1. monoclinic HfO2 (P21/c), Si on Hf's site next to interstitial N, charge +1, C1 symmetry: PBEsol at r²SCAN's lattice minimum N-O bond distance at the defect site 1.409 angstrom, mean Si–O distance (defect Si to 3 O neighbours) 1.648 angstrom
2. alpha-quartz SiO2 (P3221), interstitial N, charge -1, C1 symmetry: r²SCAN d(N–O) at the defect 1.456 angstrom, total spin magnetic moment 0 Bohr magnetons
3. beta-Ga2O3 (C2/m), interstitial N, charge -1, at a 3-fold site of O, Cs symmetry: HSE06 at r²SCAN's lattice d(N–O) at the defect 1.414 angstrom
4. α-Al2O3 (R-3c), V_{Al}-N_{O} pair, charge state +4, C1 symmetry: r²SCAN minimum N-O bond distance at the defect site 1.197 angstrom, total spin magnetic moment 0 Bohr magnetons